First-principles data

## Ce-doped ZnO (P63mc, 2.78% of Zn sites substituted, 1.2×10²¹ cm⁻³), neutral dopants repeated periodically, r2SCAN lattice constants of the undoped host, site symmetry m (C_s), SOC neglected
LAK on r²SCAN geometries results
remark: not checked against measurements; another form is close in energy, and other methods may prefer it
mean energy of the second-lowest majority-spin Ce f level in the conduction band (above the valence band edge): 4.08 eV
bottom of the second-lowest majority-spin Ce f level in the conduction band (above the valence band edge): 3.47 eV
top of the second-lowest majority-spin Ce f level in the conduction band (above the valence band edge): 4.66 eV
filling of the second-lowest majority-spin Ce f level in the conduction band: 0.0 %
share on Ce of the second-lowest majority-spin Ce f level in the conduction band: 80 %

## gaseous Fe(CO)2, name: dicarbonyliron
binary-encounter-Bethe (BEB) theory on Hartree-Fock orbitals with an ωB97M-V threshold results
remark: not checked against measurements
Maxwellian electron-impact ionization rate coefficient at T_e = 2 eV: 7.8e-16 m³/s

## gaseous RuI(CO)2, name: dicarbonyliodoruthenium
binary-encounter-Bethe (BEB) theory on G0W0 levels//ωB97X-D3(BJ) results
remark: not checked against measurements
Maxwellian electron-impact ionization rate coefficient at T_e = 2 eV: 8.4e-16 m³/s
Maxwellian electron-impact ionization rate coefficient at T_e = 3 eV: 5.6e-15 m³/s
Maxwellian electron-impact ionization rate coefficient at T_e = 5 eV: 3e-14 m³/s
Maxwellian electron-impact ionization rate coefficient at T_e = 10 eV: 1.3e-13 m³/s

## diffusion of the Si vacancy along the coincidence interface of tetragonal WSi2(110) with Ti-terminated TiN(111), matched at 4:9 surface cells, rotated by 0.2°, TiN strained by 1.2% and 0.4%
DFT-PBEsol results
remark: the same calculation in r2SCAN missed its lab check; an idealized interface
segregation energy referenced to the identical defect in bulk WSi₂ (negative values favor segregation): -0.56 eV

## ZnO in the NaCl (B1) structure containing 8.33% sodium and 8.33% scandium on the metal sites, fully relaxed, single Zn₄₀Na₄Sc₄O₄₈ SQS
HSE06 on r²SCAN+rVV10 geometries results
remark: this method missed its lab check
calculated E_g (counting any defect levels): 3.15 eV

## diamond cubic Si [Fd-3m], Au on Si's site next to interstitial Cr, charge -1, spin 2, about Cs symmetry, nucleus: Cr with 9 Si at 2.48 to 2.80 Å and 1 Au at 2.59 Å, part of the defect and with the most spin
DD-PBE0 on HSE06 geometries results
remark: not checked against measurements; sensitive to the k-mesh; rough, as it's sensitive to the k-mesh; the sign means little, as η is near 1
⁵³Cr quadrupolar coupling constant C_Q: -7.09 MHz

## the reaction MoO2(acac)2* + H* → MoO2(acac)* + Hacac* on Mo(110) precovered with 4.6 H per nm², 1.75 nm² cell, Hacac: acetylacetone (enol), acac: acetylacetonate
harmonic transition-state theory on r²SCAN+rVV10//rev-vdW-DF2 results
remark: the same calculation in rev-vdW-DF2 missed its lab check on clean surfaces' barriers; an adsorbed state may be short-lived; the barrier may be too high, as the path starts above the reactants' lowest state; the barrier may be too low, as DFT didn't follow the whole path; a lower path may have been missed; only an estimate, as no saddle converged; may be too fast, as any rise to the separated fragments isn't counted
log₁₀(k_1/s⁻¹), forward step, per site with θ = 1 for each adsorbed reactant, T = 200 °C: -9.5
log₁₀(k_1/s⁻¹), forward step, per site with θ = 1 for each adsorbed reactant, T = 300 °C: -5.4
log₁₀(k_1/s⁻¹), forward step, per site with θ = 1 for each adsorbed reactant, T = 400 °C: -2.5

## bare Pt(111) substrate, ordered monolayer of the phosphonic acid C4H11O3P (R-PO(OH)2 → RPO3H* + ½ H2, R = butyl), grafting density 3.75 molecules/nm², 1 per simulation cell
BEEF-vdW on rev-vdW-DF2 geometries results
remark: not checked against measurements
monolayer formation energy per molecule from the uncoated substrate and the vapor (negative values favorable): -0.57 eV
bare-surface work function Φ_0: 5.92 eV

## W vacancy near the interface of amorphous HfO₂ on monolayer WSe₂, depth 3.2 Å in the WSe₂ monolayer from interface 1, 6 Se neighbours
TASK results
remark: one site in one model; one charge is only metastable; the carrier is trapped on other atoms nearby; the defect moves or rebonds away from this site; the same calculation in HSE06 missed its lab check
(0/-1) charge transition level above the VBM of monolayer WSe₂: -0.21 eV

## α-cristobalite SiO₂(101) with a single-silanol density of 4.9 nm⁻², loss peak (mostly the antisymmetric deformation of CH3 bonded to C) in the infrared difference spectrum (after less before, reacting groups only, field normal to the surface, 20 cm-1 line width) of the step O-Ru(EtCp)* + N2H4 → O-Ru(NHNH2)* + EtCpH (earlier: Ru(EtCp)(dmpd) binds at O-H and loses dmpd as Hdmpd; dmpd = 2,4-dimethylpentadienyl), cell covering 1.6 square nanometres
r²SCAN+rVV10 results
remark: such values missed their lab check in r2SCAN+rVV10; the product may have lower forms
harmonic frequency: 1486 cm-1

## cubic O₃Y₂ [Ia3̄], Cu_Y defect, at the Y site with 6 O neighbors (average distance 2.28 Å), spin moment 1 μB in the +1 charge state and 2 μB in the 0 charge state, with the +1 charge state in a metastable structure
DFT-HSE06 results
remark: may be a broken-symmetry spin state; the host also self-traps holes; such energies were too low in their lab check
Franck-Condon photoionization energy for hole release from charge +1: 1.73 eV

## baddeleyite-type HfO₂, In_Hf-Si_Hf, charge 0, spin 1/2, about C1 symmetry, nucleus: Si with 5 O at 1.67 to 1.84 Å, part of the defect, 1.73 Å from the atom with the most spin
r²SCAN on HSE06 geometries results
remark: a lower, rearranged state exists; the isotropic part lacks core polarization
²⁹Si Fermi contact term: 20.9 MHz
A_dip(²⁹Si) (A∥ = A_iso + 2A_dip): -0.35 MHz

## CH₄ adsorbate on MgO(111) hydroxylated to 13.1 bridging OH per nm², intact molecule, surface coverage 1.09 nm^-2
r²SCAN+rVV10 results
shortest non-bonded adsorbate C to surface H distance: 2.80 Å
largest adsorption-induced change in C-H bond length: 0.002 Å

## diamond-cubic Ge (Fd-3m) with 3.12% of its atoms replaced by Mg (1.4×10²¹ cm⁻³), neutral dopants arranged periodically, fixed undoped r2SCAN cell, without spin-orbit interaction, E_c evaluated at L
TASK on r²SCAN geometries results
remark: not checked against measurements
change in energy on doping of the lowest level arising from the conduction band edge splitting: 0.085 eV
spectral weight of the lowest sublevel of the split CBM: 70 %
shift of the second-lowest split CBM level upon doping: 0.590 eV
spectral weight of the second-lowest level of the split conduction band edge: 11 %

## CH₄ adsorbed on chlorinated α-Al₂O₃(0001) bearing 5.1 terminal Cl and 5.1 bridging OH per nm², intact molecule, surface coverage 0.73 nm^-2
r²SCAN+rVV10 results
E_def,surf: 0.00 eV
molecular deformation energy on adsorption: 0.00 eV
interaction energy of adsorbate and substrate frozen in their adsorbed geometries: -0.08 eV
nonlocal dispersion component of E_ads: -0.06 eV
change in zero-point energy upon adsorption: 0.02 eV
highest adsorbate harmonic frequency: 3146 cm-1

## Pca2₁ Hf₀.₅Zr₀.₅O₂ with 6.25% Mg on cation sites, compensated by vacancies on 3.12% of O sites, (111) film, +2% biaxial strain, Hf₁₅Zr₁₅Mg₂O₆₂ SQS cell, homogeneous polarization switching with polar and spacer layers interchanged
HSE06 on r²SCAN+rVV10 geometries results
calculated E_g (at the transition state): 5.34 eV

## V_O defect in amorphous Ga-Zn oxide, Ga/Zn = 2/1, number of atoms: 168, sample index: 7
HISS + transition-state theory with r²SCAN prefactors results
remark: a learned potential made the glass; not checked against measurements; corrected for the glass's own relaxation
log10 D (cm²/s) at 100 °C, E_F at the CBM, with trapping in charge state 0: -36.3
log10 D (cm²/s) at 200 °C, E_F at the CBM, with trapping in charge state 0: -29.0
log10 D (cm²/s) at 300 °C, E_F at the CBM, with trapping in charge state 0: -24.2
log10 D (cm²/s) at 400 °C, E_F at the CBM, with trapping in charge state 0: -20.8

## AlN, Hf_Al-V_N, N↑ − N↓ equivalent to 1 μB at q = +3 and 0 μB at q = +2
DFT-HSE06 results
remark: the pair isn't bound at some charges; such values missed their lab check
Franck–Condon energy E_FC in final charge state +3, from the ground-state geometry of initial charge state +2: 0.99 eV
Huang–Rhys S of the final charge state +3 after a vertical transition at the geometry of charge state +2: 29
effective phonon energy ħΩ in charge state +3, along the +3/+2 configuration coordinate: 29 meV
Franck–Condon energy E_FC in final charge state +2, from the ground-state geometry of initial charge state +3: 1.07 eV
Huang–Rhys S of the final charge state +2 after a vertical transition at the geometry of charge state +3: 28
effective phonon energy ħΩ in charge state +2, along the +3/+2 configuration coordinate: 33 meV

## AlCV₂ [P6₃/mmc], vacancy-mediated migration of Mg, substitutional on the Al site, paired with V_Al
RPBE on r²SCAN geometries results
remark: not checked against measurements
solute–vacancy binding energy (positive = attractive): -0.04 eV

## V_Ga + H near the Al₂O₃/GaN(0001) interface, 0.8 Å inside GaN from interface 1, Al₂O₃/GaN on the (0001) Ga face
DFT-r2SCAN results
remark: one site in one model; one charge is only metastable; includes a wider rearrangement of the stack; a broken-symmetry spin state; the same calculation in HSE06 missed its lab check
defect transition level (+1/0) above E_V of GaN: -0.19 eV

## amorphous InGaZnO_x (In/Ga/Zn molar ratio 1/1/2), metal atom (of those within 4 Å) whose 1s level changes most at an O vacancy (charge +2)
HSE06 ΔSCF on r²SCAN geometries results
remark: not checked against measurements; a learned potential made the glass; without the cell's charged background, about 0.2 eV higher per unit of positive charge; most sites include a lasting rearrangement of the glass
In 3d core-level shift (CLS) averaged over 7 In sites and referenced to the mean In binding energy in the defect-free film: 0.29 eV
In 3d XPS binding-energy shift from the element's average in the defect-free film (lowest of 7 sites occupied by In): -0.45 eV
ΔBE(In 3d) relative to the In mean in the defect-free film (max of 7 In sites): 0.94 eV

## ordered Mg₀.₁₂₅Zn₀.₈₇₅Se [F4̄3m], Au_Zn defect, chemically ordered alloy, 4b position with a first shell of 4 Se at a mean radius of 2.47 Å, growth most favourable to this defect, μ − μ_element = -0.23 eV for Au and -1.67 eV for Zn
r²SCAN with HSE06 band edges results
remark: not checked against measurements
formation energy at the VBM for charge state -1: 2.22 eV
formation energy for E_F in the middle of the band gap: 0.97 eV

## wurtzite GaN [P63mc], Fe on Ga's site next to interstitial Be, in its lowest form at each charge
DFT-r2SCAN results
remark: not checked against measurements
relaxation volume in charge state 0: 10.5 Å³
dE_f/dε for biaxial strain in the (001) plane, tension positive, q = 0: -202 meV/%
rate of change of the formation energy with uniaxial-stress tensile strain along [100], q = 0, lowest value over orientations: -68 meV/%
dE_f/dε for uniaxial stress ∥ [100] (ε > 0 in tension, q = 0, max. over orientations): -68 meV/%

## clean (111) facet of bixbyite-structured In₂O₃, C atom (bonded to 2 O and C, and to O of the surface) of intact adsorbed acetic acid, θ = 0.56 nm⁻²
r²SCAN ΔSCF on r²SCAN+rVV10 geometries results
remark: at best metastable, as a reacted form is lower
binding energy E_b of the carbon 1s level with respect to the vacuum level of the surface without adsorbates (calibrated to one measured line): 293.22 eV